crystal, symmetry, system, functional, remark, substitution energy E_sub [eV]
GaGeMn, #129, "point defect In_Ga, 1 in 8", HSE, -, 0.26
AlIn2N4Sc, #160, "point defect Pb_Al, 1 in 4", rev-vdW-DF2, doubtful: it includes the strain energy of another functional's geometry, 5.60